Calculated properties

Zr2PdPt (Pmn21) by r²SCAN -> reflectivity at 450 nm 43 %, reflectivity at 550 nm 50 %, reflectivity at 633 nm 54 %, reflectivity at 650 nm 54 %
Zn5Al (P4/mmm) by r²SCAN -> reflectivity at 450 nm 79 %, reflectivity at 550 nm 81 %, reflectivity at 633 nm 92 %, reflectivity at 650 nm 93 %
Ca2Cu4AuAs3 (P-4m2) by r²SCAN -> reflectivity at 450 nm 39 %, reflectivity at 550 nm 44 %, reflectivity at 633 nm 51 %, reflectivity at 650 nm 52 %
Y3Pd4In2 (C2/m) by r²SCAN -> reflectivity at 450 nm 41 %, reflectivity at 550 nm 47 %, reflectivity at 633 nm 56 %, reflectivity at 650 nm 57 %
NbMo2Cr (F-43m) by r²SCAN -> reflectivity at 450 nm 60 %, reflectivity at 550 nm 61 %, reflectivity at 633 nm 64 %, reflectivity at 650 nm 64 %
SrLaPd (Cmcm) by r2SCAN+rVV10 -> reflectivity at 450 nm 42 %, reflectivity at 550 nm 48 %, reflectivity at 633 nm 55 %, reflectivity at 650 nm 56 %
GdMg (P4/mmm) by r²SCAN -> reflectivity at 450 nm 49 %, reflectivity at 550 nm 44 %, reflectivity at 633 nm 47 %, reflectivity at 650 nm 48 %
YZn10Ga2 (Fmmm) by r²SCAN -> reflectivity at 450 nm 74 %, reflectivity at 550 nm 73 %, reflectivity at 633 nm 70 %, reflectivity at 650 nm 70 %
ZrAuZn (P-6m2) by r²SCAN -> reflectivity at 450 nm 56 %, reflectivity at 550 nm 59 %, reflectivity at 633 nm 61 %, reflectivity at 650 nm 61 %
BaPd2SnSb (P4/nmm) by r²SCAN -> reflectivity at 450 nm 39 %, reflectivity at 550 nm 46 %, reflectivity at 633 nm 58 %, reflectivity at 650 nm 58 %
CaLaMgGa (F-43m) by r²SCAN -> reflectivity at 450 nm 69 %, reflectivity at 550 nm 67 %, reflectivity at 633 nm 60 %, reflectivity at 650 nm 59 %
Ge3Se2S (C2/m) by r²SCAN -> reflectivity at 450 nm 72 %, reflectivity at 550 nm 70 %, reflectivity at 633 nm 64 %, reflectivity at 650 nm 64 %
NbPd3Se4 (P-43m) by r2SCAN+rVV10 -> reflectivity at 450 nm 32 %, reflectivity at 550 nm 25 %, reflectivity at 633 nm 18 %, reflectivity at 650 nm 17 %
Mn2Co3Zn3 (Pmmm) by r²SCAN -> reflectivity at 450 nm 53 %, reflectivity at 550 nm 57 %, reflectivity at 633 nm 60 %, reflectivity at 650 nm 61 %
MoCo2Zn (P4/mmm) by r²SCAN -> reflectivity at 450 nm 55 %, reflectivity at 550 nm 57 %, reflectivity at 633 nm 58 %, reflectivity at 650 nm 57 %
CuSc5S4 (C2/m) by r²SCAN -> reflectivity at 450 nm 29 %, reflectivity at 550 nm 51 %, reflectivity at 633 nm 59 %, reflectivity at 650 nm 60 %